DFT results

HSE06 on r2SCAN+rVV10 geometries gives tetragonal ZrO2 (P42/nmc) (coherent with the (111) plane of the polar phase at +1% biaxial strain, in its own most stable orientation) (remark: not checked against measurements) a calculated band-gap energy of 5.70 eV.
rev-vdW-DF2 predicts that Ca single atom on defective free-standing 1H-TaS2 monolayer with one missing Ta atom (remark: the same calculation in r2SCAN+rVV10 missed its lab check) has a binding energy at the most stable site, relative to the free atom (positive = bound) of 5.88 eV, an ETS − E_free atom for penetration through the sheet of -4.81 eV, a formation energy at the most stable site, referenced to bulk Ca of -4.01 eV, an energy relative to bulk Ca at the transition state for passing through of -2.94 eV, an energy relative to an adatom on the pristine sheet at its deepest site of -1.07 eV and an energy relative to an adatom on the pristine sheet at the transition state for passing through of -0.01 eV.
rev-vdW-DF2 predicts that Mg in place of one Si atom 4.1 Å below the Si-terminated NbSi2(10-12) surface has a height of the magnesium atom over the uppermost atoms of the pristine surface of -4.07 Å, an off-site displacement of Mg of 0.08 Å, a closest magnesium–silicon contact distance of 2.61 Å, a closest magnesium–niobium contact distance of 2.76 Å, a Bader charge on Mg of 1.45 e and a max. host atom displacement of 0.24 Å.
ωB97M-V//ωB97X-D3(BJ) gives the gas-phase dissociation Hf(OMe)⁺ → Hf⁺ + OCH3 (remark: not checked against measurements; spin-contaminated; an atom's spin-orbit lowering may be too small) an E_diss at 0 K of 5.50 eV.